First-principles data

We ran harmonic transition-state theory on RPBE//rev-vdW-DF2 on the surface step Mo(acac)3* → Mo(CH3C(O)CC(CH3)O)(acac)2* + H* on a slab of Mo(110) carrying 14.3 preadsorbed Zn atoms per nm² (1.75 nm² cell, acac: acetylacetonate) (remark: may be too fast, as any rise to the separated fragments isn't counted) and found that its log10 of the reaction probability per collision from the gas (300 °C) is -41.0.
When the reaction HCOOH* → COOH* + H* on Ru(0001) precovered with 5.9 O per nm² (1.02 nm² cell) is calculated with harmonic transition-state theory on RPBE//rev-vdW-DF2 (remark: the barrier may be too high, as the path starts above the reactants' lowest state; any barrier to entering the layer is left out), the log10 of the reaction probability per collision from the gas (300 °C, if the layer doesn't block it) is -11.6.
When the reaction CH3OH* → CH3O* + H* on Ir(111) precovered with 2.9 PF3 per nm² (1.03 nm² cell) is calculated with harmonic transition-state theory on RPBE//rev-vdW-DF2 (remark: any barrier to entering the layer is left out), the log10 of the reaction probability per collision from the gas (300 °C, if the layer doesn't block it) is -12.5.
When SiH2I2* dissociation to SiH2I* + I* over Cl-precovered (10.3 nm⁻²), Si-terminated C54-TiSi2(111) (surface cell area 1.36 nm²) is calculated with harmonic transition-state theory on r²SCAN+rVV10//rev-vdW-DF2 (remark: the same calculation in rev-vdW-DF2 missed its lab check on clean surfaces' barriers; the layer has a lower arrangement that the search missed; the barrier may be too high, as the path starts above the reactants' lowest state; the surface itself rearranges; counts from the reactant's rearranged layer; the top may be too high, as its layer is in a higher form than the reactant's; may include a further rebuilding of the surface; no saddle was found on the path), the log10 of the reaction probability per collision from the gas (300 °C, if the layer doesn't block it) is -21.3.
We ran harmonic transition-state theory on RPBE//rev-vdW-DF2 on the reaction Rh(acac)(cod)* → Rh(acac)* + cod* on Rh(211) precovered with 11.2 H per nm² (1.78 nm² cell, acac: acetylacetonate, cod: 1,5-cyclooctadiene) (remark: a lower path may have been missed; only an estimate, as no saddle converged; may be too fast, as any rise to the separated fragments isn't counted) and found that its log10 of the reaction probability per collision from the gas (300 °C, if the layer doesn't block it) is -23.7.